Computed values

We ran PBEsol on the neutral C vacancy (site 3 of 6) in ZrTaC2 (space group P3m1, no. 156) (36-atom cell) and found that its density of states within about 0.4 eV of the Fermi level is 0.236 states/eV per atom. We ran PBEsol on a (100) film of Zn2InAl2 (about 10 Å thick (on the ordered crystal's own axes)) and found that its work function is 4.4 eV. We ran mBEEF on Ti2Pd2AlSb (space group I-42d, no. 122) and found that its calculated smallest direct gap is 0.644 eV. We ran N12 on the (110) surface plane of LuAlSi (space group Cmcm, no. 63) (14.7 Å film) and found that its calculated band gap is 0.0 eV. When substitutional Zr on the Ca site in Ca2Mg3Ir (space group P63/mmc, no. 194) (1 in 12) is calculated with HSE06, the substitution energy is 0.0 eV. We ran r2SCAN+D3(BJ)-ATM on the (001) surface plane of VAlF5 (space group Immm, no. 71) (3.8 Å film) and found that its ionization potential is 7.7 eV. When Hf2SnSiO8 (space group Imm2, no. 44) is calculated with HSE06 (remark: doubtful: it includes the strain energy of another functional's geometry), the formation energy is -2.9 eV per atom. We ran HSE06 on the (110) surface plane of HfZrAg (space group I4mm, no. 107) (9.0 Å film) and found that its work function is 3.7 eV.